Computed values

Task: estimate the PBE0-D3(BJ)//ωB97X-D3(BJ) result for the MoO<sub>2</sub>Br···SiBr(OSiH<sub>3</sub>)<sub>3</sub> product complex formed from MoO<sub>2</sub>Br<sub>2</sub> and Si(OSiH<sub>3</sub>)<sub>3</sub> in the gas phase (doublet; second reactant: a molecular model of an E′ centre, which is a threefold Si with an unpaired electron; surface modeled: silica) (remark: not checked against measurements).
Answer: enthalpy relative to the separated reactants at 298 K -173.4 kJ mol⁻¹

Q: What does r2SCAN+rVV10 give for single Hf atom on freestanding 1H-MoS<sub>2</sub> monolayer with one S vacancy in the top S layer (adsorption from the upper side, 80 sheet atoms per supercell)?
A: The highest occupied eigenvalue aligned to the electrostatic vacuum potential on the atom's side is -5.56 eV and the E<sub>LUMO</sub> vs. vacuum level on the side with the atom is -4.05 eV.

Task: estimate the optB88-vdW//rev-vdW-DF2 result for the formation of CH<sub>2</sub>N* and an adsorbed hydrogen atom from CH<sub>3</sub>N* on silicon-terminated C49-type TiSi<sub>2</sub>(021) (Miller indices for a < c < b) (remark: not checked against measurements).
Answer: energy of reaction with all species adsorbed separately 0.31 eV

Q: What does ωB97M-V//r2SCAN+rVV10 give for the reaction O-[C5H15N2Si]* + Hf(NMe2)4 → O-Hf(NMe2)3* + [C5H15N2Si]NMe2 (Hf(NMe2)4 = tetrakis(dimethylamido)hafnium) at a full inhibitor layer of tris(dimethylamino)(methyl)silane (bound by SiMe(NMe2)3 + H* → SiC5H15N2* + C2H7N; 1.4 per nm²) on OH-terminated amorphous SiO<sub>2</sub> (4.1 OH nm⁻²) (cell footprint 1.45 nm²) (remark: not checked against measurements; one patch of a glass that a learned potential made; the separated products may be too high; the slab has a lower form)?
A: The overall energy change of reaction from isolated reactants to isolated products is -0.20 eV.